ion-pair production in the gas phase (e + Cl2O → ClO⁺ + Cl⁻ + e) by r2SCAN-D4//ωB97X-D3(BJ) (remark: not checked against measurements) → thermochemical threshold energy at 0 K 8.43 eV
α-quartz silicon dioxide (space group P3221), F-F pair (F_O–F_O), charge -1, spin 1/2, about C1 symmetry, nucleus: F with 1 Si at 1.65 Å, part of the defect, 1.65 Å from the atom with the most spin by hybrid DFT (HSE06) (remark: this charge is never the stable one) → net spin on the atom (in its Voronoi cell) 0.032 electrons, net p spin on the atom (in its PAW sphere) 0.012 electrons
SiMe4 adsorbed on amorphous HfO2 with 6.7 OH per nm², coverage 0.84 per nm², intact by HSE06-D3//r2SCAN+rVV10 (remark: not checked against measurements; one small patch, and a learned potential made the glass) → adsorption energy (negative if bound) -0.85 eV
4H-carborundum, C-P pair (C_i–P_Si), 4H polytype, charge -1, C1 but nearly Cs symmetry, local vibrational mode: the 2nd highest of 3, shared by the defect's C and P by DFT (r2SCAN) → harmonic wavenumber 1051 cm-1, harmonic wavenumber (¹³C in place of ¹²C at the defect's C) 1035 cm-1, harmonic wavenumber (¹³C in place of ¹²C at a C 1.45 Å from the defect's C) 1036 cm-1